Calculated properties

## gas-phase dissociation Al(OMe)⁺ → Al + OCH3⁺ (rearranged)
ωB97M-V//ωB97X-D3(BJ) results
remark: not checked against measurements
dissociation energy at 0 K: 3.40 eV

## gas-phase dissociation SnCl4(PMe3)⁺ (in loosely held pieces) → SnCl3(PMe3) + Cl⁺
ωB97M-V//ωB97X-D3(BJ) results
remark: not checked against measurements
dissociation energy at 0 K: 8.10 eV

## the gas-phase dissociation nBuSH⁺ → nBu + SH⁺, parent molecule: 1-butanethiol
ωB97M-V//ωB97X-D3(BJ) results
remark: not checked against measurements
dissociation energy at 0 K: 4.59 eV

## gas-phase reaction C2F5COF⁻ → CF2CFO + CF3⁻, parent molecule: pentafluoropropionyl fluoride
ωB97M-V//ωB97X-D3(BJ) results
remark: not checked against measurements
dissociation energy at 0 K: 2.43 eV

## gas-phase dissociation IrCp(C2H4)⁻ → Ir(C2H4) + Cp⁻
ωB97M-V//ωB97X-D3(BJ) results
remark: not checked against measurements
dissociation energy at 0 K: 2.98 eV

## gas-phase reaction SCl2⁻ → SCl + Cl⁻
ωB97M-V//ωB97X-D3(BJ) results
remark: not checked against measurements
dissociation energy at 0 K: 0.99 eV

## gas-phase fragmentation of the SiFI3⁻ anion to SiFI2⁻ and atomic iodine
ωB97M-V//ωB97X-D3(BJ) results
remark: not checked against measurements
dissociation energy at 0 K: 1.35 eV

## gas-phase fragmentation of the Ir(O)H⁻ anion to IrH⁻ and atomic oxygen
ωB97M-V//ωB97X-D3(BJ) results
remark: not checked against measurements
dissociation energy at 0 K: 5.42 eV

## gas-phase unimolecular decomposition of the CuFCl cation to CuF + Cl⁺
ωB97M-V//ωB97X-D3(BJ) results
remark: not checked against measurements; the double hybrid and the other functionals disagree; a ground state's spin is unsure
dissociation energy at 0 K: 4.23 eV

## unimolecular decomposition SeF⁻ → Se⁻ + F in vacuum
ωB97M-V//ωB97X-D3(BJ) results
remark: not checked against measurements
dissociation energy at 0 K: 3.66 eV

## gas-phase dissociation SiMe2(CF3)⁺ → SiMe2⁺ + CF3
ωB97M-V//ωB97X-D3(BJ) results
remark: not checked against measurements
dissociation energy at 0 K: 3.26 eV

## the gas-phase dissociation GeH(vinyl)⁺ (rearranged) → Ge(vinyl)⁺ + H
ωB97M-V//ωB97X-D3(BJ) results
remark: not checked against measurements
dissociation energy at 0 K: 2.41 eV

## the gas-phase dissociation MoH2Cl⁻ → MoH2 + Cl⁻
ωB97M-V//ωB97X-D3(BJ) results
remark: not checked against measurements
dissociation energy at 0 K: 2.35 eV

## the gas-phase dissociation RuBr(CO)3⁺ → Ru(CO)3 + Br⁺
ωB97M-V//ωB97X-D3(BJ) results
remark: not checked against measurements
dissociation energy at 0 K: 6.80 eV

## gas-phase dissociation Mg(OMe)2⁻ → Mg(OMe) + OCH3⁻
ωB97M-V//ωB97X-D3(BJ) results
remark: not checked against measurements
dissociation energy at 0 K: 2.82 eV

## gas-phase dissociation InCl(NEt2)⁺ → In(NEt2) + Cl⁺
ωB97M-V//ωB97X-D3(BJ) results
remark: not checked against measurements; the ion is at best metastable
dissociation energy at 0 K: 8.55 eV

## gas-phase dissociation Al(OAc)2⁺ → Al(OAc) + OAc⁺ (rearranged)
ωB97M-V//ωB97X-D3(BJ) results
remark: not checked against measurements
dissociation energy at 0 K: 6.06 eV

## gas-phase dissociation Si(O)HMe⁺ → SiHMe⁺ + O
ωB97M-V//ωB97X-D3(BJ) results
remark: not checked against measurements; the ion is at best metastable
dissociation energy at 0 K: 4.84 eV

## removal of a neutral NH2 fragment from InF2(NH2)⁺ in vacuum to leave InF2⁺
ωB97M-V//ωB97X-D3(BJ) results
remark: not checked against measurements
dissociation energy at 0 K: 2.09 eV

## the gas-phase dissociation In(O)Me⁺ → InO⁺ (as loosely held pieces) + CH3
ωB97M-V//ωB97X-D3(BJ) results
remark: not checked against measurements
dissociation energy at 0 K: 2.66 eV

## gas-phase dissociation GaF3(CO)⁺ (in loosely held pieces) → GaF3 + CO⁺
ωB97M-V//ωB97X-D3(BJ) results
remark: not checked against measurements; DFT may falsely share the charge between the ion's pieces
dissociation energy at 0 K: 2.28 eV

## dissociation of SbBr⁺ in vacuum into a neutral antimony atom and a singly charged bromine cation
ωB97M-V//ωB97X-D3(BJ) results
remark: not checked against measurements
dissociation energy at 0 K: 6.07 eV

## gas-phase dissociation SnCl3(NEt2)⁺ → SnCl3 + NEt2⁺ (rearranged)
ωB97M-V//ωB97X-D3(BJ) results
remark: not checked against measurements; the ion is at best metastable
dissociation energy at 0 K: -0.50 eV

## the gas-phase dissociation SiOF2⁺ → SiOF + F⁺
ωB97M-V//ωB97X-D3(BJ) results
remark: not checked against measurements
dissociation energy at 0 K: 12.05 eV

## the gas-phase dissociation AlMe(O2CH)⁻ (rearranged) → Al(O2CH)⁻ (rearranged) + CH3
ωB97M-V//ωB97X-D3(BJ) results
remark: not checked against measurements
dissociation energy at 0 K: 2.94 eV

## gas-phase dissociation SeH(iPr)⁻ (in loosely held pieces) → Se(iPr) + H⁻
ωB97M-V//ωB97X-D3(BJ) results
remark: not checked against measurements; the ion is at best metastable
dissociation energy at 0 K: 2.17 eV

## unimolecular decomposition W(CO)3(PH3)⁻ → CO + W(CO)2(PH3)⁻ in vacuum
ωB97M-V//ωB97X-D3(BJ) results
remark: not checked against measurements
dissociation energy at 0 K: 2.32 eV

## gas-phase dissociation Mo(NtBu)H2⁻ → Mo(NtBu)H + H⁻
ωB97M-V//ωB97X-D3(BJ) results
remark: not checked against measurements
dissociation energy at 0 K: 3.16 eV

## gas-phase unimolecular decomposition of the ReH4 cation to ReH3 + H⁺
ωB97M-V//ωB97X-D3(BJ) results
remark: not checked against measurements; a ground state's spin is unsure
dissociation energy at 0 K: 8.09 eV

## gas-phase reaction IrO2F2⁻ → IrO2F + F⁻
ωB97M-V//ωB97X-D3(BJ) results
remark: not checked against measurements; unsure, as CCSD(T) disagrees
dissociation energy at 0 K: 3.19 eV

## gas-phase dissociation BMe2(PH3)⁻ → BMe(PH3)⁻ + CH3
ωB97M-V//ωB97X-D3(BJ) results
remark: not checked against measurements
dissociation energy at 0 K: 4.16 eV

## the gas-phase dissociation Si(iBu)F2⁺ → Si(iBu)F⁺ + F
ωB97M-V//ωB97X-D3(BJ) results
remark: not checked against measurements
dissociation energy at 0 K: 6.34 eV